Calculated properties

1. Ge₇Si₅ (space group P1, No. 1), bismuth incorporated on the germanium sublattice (next to 3 Ge and 1 Si), 1 in 21: r²SCAN+rVV10 (remark: doubtful: it includes the strain energy of another functional's geometry) energy of substitution 1.63 eV
2. SnSTe (space group P3m1), N substituting for S (site 1 of 2), 1 in 8: rev-vdW-DF2 (remark: doubtful: it includes the strain energy of another functional's geometry) energy of substitution 2.70 eV
3. Ag₃Zn₃Sn₂ (space group Pmm2, No. 25), cadmium incorporated on the tin sublattice (site 2 of 2), 1 in 8: DFT (r2SCAN) energy of substitution -0.59 eV
4. lithium (Li) (space group Im3̄m, No. 229), substitutional silver impurity, 1 in 54: DFT (r2SCAN) energy of substitution -0.37 eV
5. YScInN3 (space group P3m1), Ti substituting for Y, 1 in 4: PET-OMAD-S (machine-learned potential) energy of substitution 0.51 eV
6. MgNi₄S₈ (space group R3̄m, No. 166), tin incorporated on the nickel sublattice (site 2 of 2), 1 in 8: DFT (PBE) energy of substitution 0.20 eV
7. 2H-tantalum disulfide, arsenic incorporated on the sulfur sublattice, 1 in 16: PBE+D3(BJ) energy of substitution 2.34 eV
8. nickel oxide (NiO) (space group R3̄m, No. 166), iron incorporated on the nickel sublattice, 1 in 14: DFT (PBEsol) (remark: doubtful: it includes the strain energy of another functional's geometry) energy of substitution -0.29 eV
9. ordered In₀.₅Al₀.₅P₀.₅Sb₀.₃₇₅As₀.₁₂₅ (space group R3m, No. 160), lead incorporated on the indium sublattice (next to 3 P and 1 Sb), 1 in 8: DFT (PBE) energy of substitution 1.19 eV
10. In₇PAs₆ (space group R3, No. 146), zinc incorporated on the indium sublattice (site 1 of 3), 1 in 14: DFT (PBEsol) energy of substitution 0.59 eV
11. L21 CrCo₂Si, niobium incorporated on the chromium sublattice, 1 in 8: MACE-MPA-0 (machine-learned potential) energy of substitution -0.09 eV
12. vacancy-ordered double perovskite cesium tellurium chloride, indium incorporated on the tellurium sublattice, 1 in 4: PET-OMat-S (machine-learned potential) energy of substitution -1.31 eV
13. NaMo₃S₃ (space group P6₃/m, No. 176), cadmium incorporated on the sodium sublattice, 1 in 4: revTPSS (remark: doubtful: it includes the strain energy of another functional's geometry) energy of substitution 2.16 eV
14. Hf₃WAl₂C₂ (space group P3m1, No. 156), silicon incorporated on the carbon sublattice (next to 3 Hf and 3 W), 1 in 8: DFT (PBEsol) energy of substitution 2.62 eV
15. ordered Si₀.₅Ge₀.₂₅Sn₀.₂₅ (space group P4̄m2, No. 115), aluminum incorporated on the silicon sublattice, 1 in 16: DFT (PBE) (remark: doubtful) energy of substitution 0.13 eV
16. stishovite (SiO2) (space group P42/mnm), F substituting for O, 1 in 16: DFT (PBEsol) energy of substitution 4.55 eV